{"compound": "Ta₂ScLuO₈", "space_group": "C2, no. 5", "method": "MACE-MPA-0 (machine-learned potential)", "ΔE_f [eV per atom]": -3.38}
{"compound": "In₂ZnSe₄", "space_group": "I-4, no. 82", "method": "DFT (PBE)", "ΔE_f [eV per atom]": -0.60}
{"compound": "In₆TeSSe₄", "space_group": "Cm, no. 8", "method": "SevenNet-l3i5+D3(BJ) (machine-learned potential)", "ΔE_f [eV per atom]": -0.47}
{"compound": "InPd₂P", "space_group": "Pmn2₁, no. 31", "method": "DFT (PBEsol)", "ΔE_f [eV per atom]": -0.49}
{"compound": "Ti₃Mg₂O₈", "space_group": "P6₃mc, no. 186", "method": "SevenNet-l3i5 (machine-learned potential)", "ΔE_f [eV per atom]": -2.94}
{"compound": "TiWS₂Se₂", "space_group": "Cm, no. 8", "method": "PBE+D3(BJ)", "ΔE_f [eV per atom]": -0.90}
{"compound": "Cd2Si2S3Te3", "space_group": "C2/m", "method": "r2SCAN+rVV10", "remark": "doubtful: it includes the strain energy of another functional's geometry", "ΔE_f [eV per atom]": -0.25}
{"compound": "AlGa₄InP₆", "space_group": "P3m1, no. 156", "method": "DFT (PBE)", "ΔE_f [eV per atom]": -0.40}
{"compound": "HfTaC2", "space_group": "P4/mmm", "method": "r2SCAN+rVV10", "ΔE_f [eV per atom]": -0.98}
{"compound": "Zr10Ge7", "space_group": "P-31m", "method": "BLYP", "remark": "doubtful: it includes the strain energy of another functional's geometry", "ΔE_f [eV per atom]": -0.63}
{"compound": "Pt₃CoZr₄Si₄", "space_group": "Pm, no. 6", "method": "DFT (r2SCAN)", "remark": "doubtful: it includes the strain energy of another functional's geometry", "ΔE_f [eV per atom]": -1.13}
{"compound": "TiCrN₂", "space_group": "R-3m, no. 166", "method": "DFT (PBEsol)", "ΔE_f [eV per atom]": -1.24}
{"compound": "AlScLa₂O₆", "space_group": "R-3, no. 148", "method": "SevenNet-0 (machine-learned potential)", "ΔE_f [eV per atom]": -3.44}
{"compound": "GeSb₂Se₄", "space_group": "I-4m2, no. 119", "method": "PET-OMAD-S (machine-learned potential)", "ΔE_f [eV per atom]": -0.17}
{"compound": "Ti₂BiKO₆", "space_group": "P4/mmm, no. 123", "method": "DFT (PBEsol)", "remark": "doubtful: it includes the strain energy of another functional's geometry", "ΔE_f [eV per atom]": -2.46}
{"compound": "NbW₂TiSi₄", "space_group": "Pmm2, no. 25", "method": "DFT (PBE)", "ΔE_f [eV per atom]": -0.24}
{"compound": "epsilon-InSe", "space_group": "P-6m2", "expt.": "InSe (rhombohedral, R3m): formation enthalpy = -118 kJ/mol (298 K)", "method": "MACE-MPA-0+D3(BJ) (machine-learned potential)", "ΔE_f [eV per atom]": -0.50}
{"compound": "PbI₂", "system": "two-dimensional (2D) nanosheet", "method": "DFT (r2SCAN)", "ΔE_f [eV per atom]": -0.92}
{"compound": "Ba2Ge2Se3Te3", "space_group": "Cm", "method": "DFT (PBE)", "ΔE_f [eV per atom]": -0.76}
{"compound": "Sn₃SSe₅", "space_group": "P3m1, no. 156", "method": "optB88-vdW", "ΔE_f [eV per atom]": -0.32}
{"compound": "Sc₄ZnCdO₈", "space_group": "F-43m, no. 216", "method": "SevenNet-0 (machine-learned potential)", "ΔE_f [eV per atom]": -2.90}
{"compound": "GeGaSbTe₄", "system": "two-dimensional (2D) nanosheet", "method": "DFT (PBEsol)", "remark": "doubtful: it includes the strain energy of another functional's geometry", "ΔE_f [eV per atom]": -0.09}
{"compound": "Ti₂Hf₂CN₃", "space_group": "Pmm2, no. 25", "method": "MACE-MPA-0 (machine-learned potential)", "ΔE_f [eV per atom]": -1.60}
{"compound": "Mn₂Cr₂ZnO₈", "space_group": "Cmce, no. 64", "method": "PBE+U", "ΔE_f [eV per atom]": -1.86}